Calculated properties

Boltzmann transport in two models of scattering (r²SCAN's bands fitted to HSE06's, with spin-orbit coupling) gives SrCuSb (space group No. 194) (temperature: 600, bands: hse06, doping: 20) a two-signed Seebeck coefficient at 600 K of 0 μV/K. the Bethe-Salpeter equation (on r²SCAN's bands) predicts that RbNa2H2F (space group No. 119) has a binding energy of the lowest singlet exciton by the Bethe-Salpeter equation of 1.165 eV, a height of the first bright exciton above the lowest singlet of 0.000 meV and a height of the lowest singlet exciton above the lowest triplet of 641.7 meV. rev-vdW-DF2 gives rhombohedral Bi2Se3 (space group No. 166) a density of 7.49 g/cm³. Experiment gives it a density of 7.51 g/cm³ (298 K). r²SCAN+rVV10 predicts that MoSeS (space group No. 8) has a density of 5.92 g/cm³, an energy above competing phases of 3 meV/atom and a cohesive energy of 4.80 eV/atom. DFT (PBE) gives MoBeZn (space group No. 74) a volume of 12.2 Å³ per atom. r²SCAN+rVV10 with independent particles and r²SCAN+rVV10's gap, where absorption reaches 1 per μm gives CsPdPtSe3 (space group No. 12) (gap: own, wavelength: 589, thickness: 500) a photon energy at which absorption reaches 1 per μm of 0.83 eV. r²SCAN+rVV10, against HSE06's band edges predicts that P vacancy in CaMg2P2 (space group P-3m1) has a defect's acceptor level, above the valence-band top of 2.08 eV and a defect's deepest level, from the nearer band edge of 0.22 eV. r²SCAN+rVV10 predicts that ScTeCl (space group No. 59) has a volume of 28.6 Å³ per atom.